| Formula | System | Theory | Remark | Isotropic hyperfine coupling a_iso(¹H) [MHz] | Principal ¹H hyperfine coupling constant of least magnitude [MHz] | Principal value of A(¹H) with the second-largest magnitude [MHz] | ¹H hyperfine interaction along the principal axis of strongest coupling [MHz] |
|---|---|---|---|---|---|---|---|
| a-In–Ga–Zn–O with cation ratio In:Ga:Zn = 2:3:1 | H atom (neighbours Ga at 1.54 Å (which has 3 O); nearest O at 2.24 and 2.62 Å) at an O vacancy holding one H (charge 0; as H on metal; the missing O was bonded to 2 Ga and 1 Zn; nearest metals Zn at 2.1 Å, In at 2.1 Å, In at 2.5 Å, Ga at 3.2 Å and Ga at 3.6 Å) | LAK on r2SCAN geometries | not checked against measurements; a learned potential made the glass; this form is never the stable one in HSE06 | 6.4 | 4.9 | 5.3 | 9.0 |